First-principles data

r²SCAN+rVV10 run on ferroelectric Pca2_1 Hf₀.₅Zr₀.₅O₂(001) film sandwiched between W(111) electrodes under short-circuit conditions, 8 cation planes thick, ordered alloy, bcc W strained to fit the film, abrupt single-domain model, polarization counted from cubic fluorite (remark: not checked against measurements; the electrode is strained by up to 6.7%) finished: out-of-plane polarization in the film's middle as a share of the bulk's = 115 %
r²SCAN+rVV10 run on short-circuited thin-film capacitor of (001)-oriented P4mm PbTiO₃ contacted by the SrO planes of two SrRuO₃(001) electrodes, 17 cation planes thick, ending in TiO2, cubic perovskite SrRuO3 strained to fit the film, abrupt single-domain model, with Zr in place of all the outermost cations at its top interface, polarized toward the top interface (remark: not checked against measurements; a band edge is near the Fermi level in r2SCAN+rVV10, so carriers may spill into the film) finished: out-of-plane polarization in the film's middle as a share of the bulk's = 69 %
r²SCAN+rVV10 run on short-circuited thin-film capacitor of (001)-oriented P4mm BaTiO₃ contacted by the RuO₂ planes of two SrRuO₃(001) electrodes, 21 cation planes thick, ending in BaO, cubic perovskite SrRuO3 strained to fit the film, abrupt single-domain model (remark: not checked against measurements; a band edge is near the Fermi level in r2SCAN+rVV10, so carriers may spill into the film) finished: out-of-plane polarization in the film's middle as a share of the bulk's = 72 %
r²SCAN+rVV10 run on a shorted capacitor of polar (Pca21) Hf0.5Zr0.5O2 (001) between Mo(110) electrodes, 8 cation planes thick, ordered alloy, bcc Mo strained to fit the film, abrupt single-domain model, polarization counted from cubic fluorite, with 1/2 O removed and 1/2 N added for each outermost cation at its top interface, polarized toward the top interface (remark: not checked against measurements) finished: out-of-plane polarization in the film's middle as a share of the bulk's = 97 %